Simulation summary

r2SCAN+U run on CoMn2Fe3(PO4)6 (P1) finished: hole effective mass along a direction 15° from [1−11] = 2.9 mₑ, hole effective mass along a direction 19° from [011] = 6.4 mₑ, hole effective mass along a direction 9° from [110] = 8.8 mₑ
r²SCAN run on Pb8O3(B2O5)(BO3)2 (Aea2) finished: hole effective mass along a = 3.3 mₑ, m_h* along b = 4.0 mₑ, m_h* along c = 4.5 mₑ
r2SCAN+rVV10 run on C8H5ClN2O6 (P-1) finished: valence-band hole effective mass at an angle of 19° to the reciprocal axis a* = 6.6 mₑ, hole effective mass m_h* at 18° from [001] = 18 mₑ
r²SCAN run on Sc(HPO4)(H2PO4)·H2O (P21/c) finished: hole effective mass along a = 1.8 mₑ, m_h* along b = 2.5 mₑ
r²SCAN run on Sr2HgO2Br2 (C2/m) finished: m_h at 7° to [100] = 2.2 mₑ, m_h* (7° from c*) = 5.2 mₑ, m_h* along b = 7.0 mₑ
r2SCAN+rVV10 run on C40H32N2O2 (C2) finished: hole effective mass along a = 48 mₑ
r2SCAN+rVV10 run on C3H10NBr (P21/m) finished: m_h* along b = 3.5 mₑ, valence-band hole effective mass at an angle of 21° to the reciprocal axis a* = 11 mₑ, hole effective mass along a direction 11° from [10−1] = 23 mₑ
r2SCAN+rVV10 run on Ga2SnBr6 (R3) finished: hole eff. mass (ab plane) = 2.4 mₑ, m_h* along c = 0.50 mₑ
r2SCAN+rVV10 run on Na2HgCdBr6 (R3) finished: hole eff. mass (ab plane) = 2.4 mₑ, m_h* along c = 1.7 mₑ
r2SCAN+rVV10 run on C18H16BrNO2 (P-1) finished: hole effective mass along a = 8.1 mₑ
r²SCAN run on Ca2SiO3Cl2 (I4/m) finished: hole eff. mass (ab plane) = 6.4 mₑ, m_h* along c = 6.7 mₑ
r2SCAN+U run on Na2Fe3F8 (C2/m) finished: m_h* along b = 22 mₑ
r2SCAN+rVV10 run on SrGeSe2 (Pmn21) finished: m_h* along c = 0.46 mₑ, hole effective mass along a = 0.55 mₑ, m_h* along b = 5.7 mₑ
r²SCAN run on Pb2CdTeO6 (C2/c) finished: m_h* along b = 1.6 mₑ, m_h at 5° to [100] = 2.8 mₑ, m_h* (5° from c*) = 5.9 mₑ
r2SCAN+rVV10 run on LuSe2Br2 (P-1) finished: hole effective mass m_h* at 12° from [001] = 2.3 mₑ, m_h at 16° to [100] = 5.0 mₑ, hole mass 4° off the (010) normal = 36 mₑ
r²SCAN run on LiCu2BP2O8(OH)2 (C2/c) finished: hole effective mass along a direction 5° from [10−1] = 3.7 mₑ, m_h* (27° from c*) = 7.0 mₑ, m_h* along b = 8.2 mₑ
r2SCAN+rVV10 run on C13H14Cl2SiZr (P-1) finished: m_h* along b = 1.0 mₑ
r²SCAN run on NaAsP2O8 (C2/m) finished: hole effective mass along a direction 17° from [10−1] = 1.3 mₑ, m_h* along b = 1.5 mₑ, hole effective mass along a direction 13° from [101] = 12 mₑ
r2SCAN+rVV10 run on RbThSe2F (P21/m) finished: m_h* along b = 2.8 mₑ, hole effective mass m_h* at 14° from [001] = 5.7 mₑ, valence-band hole effective mass at an angle of 14° to the reciprocal axis a* = 8.4 mₑ
r²SCAN run on Tl2AgIn3F12 (R-3m) finished: hole eff. mass (ab plane) = 27 mₑ, m_h* along c = 26 mₑ
r²SCAN run on K2SiTe3O12 (R-3m) finished: hole eff. mass (ab plane) = 6.9 mₑ, m_h* along c = 2.8 mₑ
r2SCAN+rVV10 run on C11H11N5O5 (P-1) finished: m_h at 2° to [100] = 5.0 mₑ, m_h* (7° from c*) = 19 mₑ
r2SCAN+rVV10 run on barium triflate (C2/c) finished: m_h* along c = 3.1 mₑ
r2SCAN+rVV10 run on LaCuSe2 (P21/c) finished: m_h* along b = 0.22 mₑ, m_h* (⊥ bc plane) = 2.0 mₑ, m_h* along c = 5.2 mₑ